Calculated properties

r2SCAN meta-GGA run on CuCrSe2 [R3m] finished: Cr quadrupolar coupling magnitude = 0.087 MHz, Cr NQR frequency ν_NQR (highest line) = 0.043 MHz